Compound & System & Method & Remark & Result \\
\hline
bare Ru(0001) & inhibitor layer of thiophene (bound by thiophene → C4H4S*), 1.57 nm² cell & r²SCAN+rVV10 & this method missed its lab check on layers' densities and losses; a denser layer of further products may form & stepwise reaction energy per added molecule for a coverage increase from 1.9 to 2.5 molecules/nm² -2.70 eV \\
clean W(110) single-crystal surface & ordered monolayer of the thiol C12H10S (R-SH → RS* + ½ H2, R = biphenyl-4-yl) & rev-vdW-DF2 & not checked against measurements; a small difference, which magnifies errors & reaction energy ΔE$_{r}$ per molecule inserted into the monolayer (from 3.54 to 4.04 molecules/nm², negative if downhill) -2.3 eV; reaction energy ΔE$_{r}$ per molecule inserted into the monolayer (from 4.04 to 4.72 molecules/nm², negative if downhill) -3.3 eV \\